Compound; System; Method; Remark; Result
gas-phase reaction Zr(NMe2)3(O2CH) → Zr(NMe2)3 + O2CH; -; a collision-limit estimate on ωB97M(2)//PBE0-D3(BJ); "not checked against measurements; the functionals disagree widely"; "log10 k_∞ (s⁻¹), upper bound, 200 °C -42.2; log10 k_∞ (s⁻¹), upper bound, 300 °C -31.5; log10 k_∞ (s⁻¹), upper bound, 400 °C -24.0"
gas-phase reaction Sb(vinyl)3 → Sb(vinyl)2 + vinyl; -; a collision-limit estimate on PBE0-D3(BJ); not checked against measurements; "log10 k_∞ (s⁻¹), upper bound, 200 °C -9.5; log10 k_∞ (s⁻¹), upper bound, 300 °C -4.6; log10 k_∞ (s⁻¹), upper bound, 400 °C -1.1"
gas-phase reaction SiMe(NMe2)3 → Si(NMe2)3 + Me; -; a collision-limit estimate on CCSD(T)//PBE0-D3(BJ); not checked against measurements; "log10 k_∞ (s⁻¹), upper bound, 200 °C -23.2; log10 k_∞ (s⁻¹), upper bound, 300 °C -15.8; log10 k_∞ (s⁻¹), upper bound, 400 °C -10.6"
gas-phase reaction [TaCl5]2 → 2 TaCl5; -; a collision-limit estimate on ωB97M-V//PBE0-D3(BJ); not checked against measurements; log10 k_∞ (s⁻¹), upper bound, 200 °C 12.0
gas-phase reaction Ag(hfac)(PH3) → Ag(hfac) + PH3; hfac: hexafluoroacetylacetonato; a collision-limit estimate on r2SCAN-D4//PBE0-D3(BJ); not checked against measurements; "log10 k_∞ (s⁻¹), upper bound, 200 °C 1.1; log10 k_∞ (s⁻¹), upper bound, 300 °C 3.8; log10 k_∞ (s⁻¹), upper bound, 400 °C 5.7"
gas-phase reaction PCl2(OMe) → PCl2 + OMe; -; a collision-limit estimate on CCSD(T)//PBE0-D3(BJ); not checked against measurements; "log10 k_∞ (s⁻¹), upper bound, 200 °C -21.5; log10 k_∞ (s⁻¹), upper bound, 300 °C -14.4; log10 k_∞ (s⁻¹), upper bound, 400 °C -9.5"
the gas-phase reaction GeH2I2 → GeH2I + I; -; a collision-limit estimate on ωB97M-V//PBE0-D3(BJ); not checked against measurements; "log10 k_∞ (s⁻¹), upper bound, 200 °C -10.6; log10 k_∞ (s⁻¹), upper bound, 300 °C -5.8; log10 k_∞ (s⁻¹), upper bound, 400 °C -2.4"
the gas-phase reaction [Sc(OH)3]2 → 2 Sc(OH)3; -; a collision-limit estimate on r2SCAN-D4//PBE0-D3(BJ); not checked against measurements; "log10 k_∞ (s⁻¹), upper bound, 200 °C -10.1; log10 k_∞ (s⁻¹), upper bound, 300 °C -5.0; log10 k_∞ (s⁻¹), upper bound, 400 °C -1.5"
the gas-phase reaction GeCl(NH2)3 → GeCl(NH2)2 + NH2; -; a collision-limit estimate on PBE0-D3(BJ); not checked against measurements; "log10 k_∞ (s⁻¹), upper bound, 200 °C -19.6; log10 k_∞ (s⁻¹), upper bound, 300 °C -12.9; log10 k_∞ (s⁻¹), upper bound, 400 °C -8.2"
gas-phase reaction Al(nPr)Cl2 → AlCl2 + nPr; -; a collision-limit estimate on PBE0-D3(BJ); not checked against measurements; "log10 k_∞ (s⁻¹), upper bound, 200 °C -15.6; log10 k_∞ (s⁻¹), upper bound, 300 °C -9.5; log10 k_∞ (s⁻¹), upper bound, 400 °C -5.2"
gas-phase reaction P(iBu)Cl2 → PCl2 + iBu; -; a collision-limit estimate on r2SCAN-D4//PBE0-D3(BJ); not checked against measurements; "log10 k_∞ (s⁻¹), upper bound, 200 °C -8.6; log10 k_∞ (s⁻¹), upper bound, 300 °C -3.6; log10 k_∞ (s⁻¹), upper bound, 400 °C -0.1"
the gas-phase reaction [AlH2(OtBu)]2 → 2 AlH2(OtBu); -; a collision-limit estimate on r2SCAN-D4//PBE0-D3(BJ); not checked against measurements; "log10 k_∞ (s⁻¹), upper bound, 200 °C -8.1; log10 k_∞ (s⁻¹), upper bound, 300 °C -3.1; log10 k_∞ (s⁻¹), upper bound, 400 °C 0.5"
the gas-phase reaction La(iBu)3 → La(iBu)2 + iBu; -; a collision-limit estimate on CCSD(T)//PBE0-D3(BJ); "not checked against measurements; the program warned about an electronic state"; "log10 k_∞ (s⁻¹), upper bound, 200 °C -9.8; log10 k_∞ (s⁻¹), upper bound, 300 °C -4.3; log10 k_∞ (s⁻¹), upper bound, 400 °C -0.5"
gas-phase reaction AlF2Cl → AlFCl + F; -; a collision-limit estimate on r2SCAN-D4//PBE0-D3(BJ); not checked against measurements; "log10 k_∞ (s⁻¹), upper bound, 200 °C -51.9; log10 k_∞ (s⁻¹), upper bound, 300 °C -39.8; log10 k_∞ (s⁻¹), upper bound, 400 °C -31.3"
gas-phase reaction Zn(NH2)(NMe2) → Zn(NH2) + NMe2; -; a collision-limit estimate on r2SCAN-D4//PBE0-D3(BJ); not checked against measurements; "log10 k_∞ (s⁻¹), upper bound, 200 °C -10.7; log10 k_∞ (s⁻¹), upper bound, 300 °C -5.6; log10 k_∞ (s⁻¹), upper bound, 400 °C -2.0"
gas-phase reaction BMe2(OtBu) → BMe(OtBu) + Me; -; a collision-limit estimate on ωB97M(2)//PBE0-D3(BJ); not checked against measurements; "log10 k_∞ (s⁻¹), upper bound, 200 °C -27.7; log10 k_∞ (s⁻¹), upper bound, 300 °C -19.6; log10 k_∞ (s⁻¹), upper bound, 400 °C -13.9"
gas-phase reaction Ti(SiCl3)Cl3 → TiCl3 + SiCl3; -; a collision-limit estimate on PBE0-D3(BJ); not checked against measurements; "log10 k_∞ (s⁻¹), upper bound, 200 °C 1.6; log10 k_∞ (s⁻¹), upper bound, 300 °C 4.8; log10 k_∞ (s⁻¹), upper bound, 400 °C 7.0"
gas-phase reaction ReI6 → ReI5 + I; -; a collision-limit estimate on r2SCAN-D4//PBE0-D3(BJ); "not checked against measurements; the functionals disagree widely; a species has a lower, rearranged form"; "log10 k_∞ (s⁻¹), upper bound, 200 °C 11.2; log10 k_∞ (s⁻¹), upper bound, 300 °C 12.2; log10 k_∞ (s⁻¹), upper bound, 400 °C 12.8"
gas-phase reaction HfCpEt3 → HfCpEt2 + Et; -; a collision-limit estimate on ωB97M(2)//PBE0-D3(BJ); not checked against measurements; "log10 k_∞ (s⁻¹), upper bound, 200 °C -14.3; log10 k_∞ (s⁻¹), upper bound, 300 °C -8.3; log10 k_∞ (s⁻¹), upper bound, 400 °C -4.2"
gas-phase reaction InMe2(OtBu) → InMe(OtBu) + Me; -; a collision-limit estimate on ωB97M-V//PBE0-D3(BJ); not checked against measurements; "log10 k_∞ (s⁻¹), upper bound, 200 °C -10.9; log10 k_∞ (s⁻¹), upper bound, 300 °C -5.9; log10 k_∞ (s⁻¹), upper bound, 400 °C -2.3"
gas-phase reaction TaF5(PH3) → TaF5 + PH3; -; a collision-limit estimate on CCSD(T)//PBE0-D3(BJ); not checked against measurements; "log10 k_∞ (s⁻¹), upper bound, 200 °C 10.0; log10 k_∞ (s⁻¹), upper bound, 300 °C 11.0; log10 k_∞ (s⁻¹), upper bound, 400 °C 11.8"
gas-phase reaction ZrCl(OH)3 → Zr(OH)3 + Cl; -; a collision-limit estimate on ωB97M-V//PBE0-D3(BJ); not checked against measurements; "log10 k_∞ (s⁻¹), upper bound, 200 °C -38.8; log10 k_∞ (s⁻¹), upper bound, 300 °C -29.3; log10 k_∞ (s⁻¹), upper bound, 400 °C -22.6"
gas-phase reaction MgCl(SMe) → MgCl + SMe; -; a collision-limit estimate on CCSD(T)//PBE0-D3(BJ); not checked against measurements; "log10 k_∞ (s⁻¹), upper bound, 200 °C -16.7; log10 k_∞ (s⁻¹), upper bound, 300 °C -10.8; log10 k_∞ (s⁻¹), upper bound, 400 °C -6.6"
gas-phase reaction HfMe4 → HfMe3 + Me; -; a collision-limit estimate on CCSD(T)//PBE0-D3(BJ); not checked against measurements; "log10 k_∞ (s⁻¹), upper bound, 200 °C -19.0; log10 k_∞ (s⁻¹), upper bound, 300 °C -12.5; log10 k_∞ (s⁻¹), upper bound, 400 °C -7.8"
gas-phase reaction [ZnEtCl]2 → 2 ZnEtCl; -; a collision-limit estimate on ωB97M-V//PBE0-D3(BJ); not checked against measurements; "log10 k_∞ (s⁻¹), upper bound, 200 °C 10.4; log10 k_∞ (s⁻¹), upper bound, 300 °C 11.8; log10 k_∞ (s⁻¹), upper bound, 400 °C 12.7"
gas-phase reaction SiMe3 → SiMe2 + Me; -; a collision-limit estimate on ωB97M-V//PBE0-D3(BJ); not checked against measurements; "log10 k_∞ (s⁻¹), upper bound, 200 °C -10.0; log10 k_∞ (s⁻¹), upper bound, 300 °C -5.1; log10 k_∞ (s⁻¹), upper bound, 400 °C -1.6"
gas-phase reaction TaCl(OiPr)4 → Ta(OiPr)4 + Cl; -; a collision-limit estimate on ωB97M-V//PBE0-D3(BJ); not checked against measurements; "log10 k_∞ (s⁻¹), upper bound, 200 °C -33.4; log10 k_∞ (s⁻¹), upper bound, 300 °C -24.7; log10 k_∞ (s⁻¹), upper bound, 400 °C -18.5"
gas-phase reaction Ru(nacnac)3 → Ru(nacnac)2 + nacnac; nacnac: N,N'-dimethyl-2,4-pentanediiminato; a collision-limit estimate on r2SCAN-D4//PBE0-D3(BJ); "not checked against measurements; a ground state's spin is unsure"; "log10 k_∞ (s⁻¹), upper bound, 200 °C -10.5; log10 k_∞ (s⁻¹), upper bound, 300 °C -4.7; log10 k_∞ (s⁻¹), upper bound, 400 °C -0.7"
gas-phase reaction ZnMe(dmae) → ZnMe + dmae; dmae: 2-dimethylaminoethoxo; a collision-limit estimate on ωB97M(2)//PBE0-D3(BJ); not checked against measurements; "log10 k_∞ (s⁻¹), upper bound, 200 °C -27.4; log10 k_∞ (s⁻¹), upper bound, 300 °C -19.2; log10 k_∞ (s⁻¹), upper bound, 400 °C -13.5"
gas-phase reaction WO(OH)4 → WO(OH)3 + OH; -; a collision-limit estimate on r2SCAN-D4//PBE0-D3(BJ); not checked against measurements; "log10 k_∞ (s⁻¹), upper bound, 200 °C -26.2; log10 k_∞ (s⁻¹), upper bound, 300 °C -18.4; log10 k_∞ (s⁻¹), upper bound, 400 °C -13.0"
gas-phase reaction SnCl3(NMe2) → SnCl2(NMe2) + Cl; -; a collision-limit estimate on r2SCAN-D4//PBE0-D3(BJ); not checked against measurements; "log10 k_∞ (s⁻¹), upper bound, 200 °C -16.0; log10 k_∞ (s⁻¹), upper bound, 300 °C -10.1; log10 k_∞ (s⁻¹), upper bound, 400 °C -6.0"
the gas-phase reaction TiCpBr3 → TiCpBr2 + Br; -; a collision-limit estimate on ωB97M(2)//PBE0-D3(BJ); not checked against measurements; "log10 k_∞ (s⁻¹), upper bound, 200 °C -16.5; log10 k_∞ (s⁻¹), upper bound, 300 °C -10.7; log10 k_∞ (s⁻¹), upper bound, 400 °C -6.6"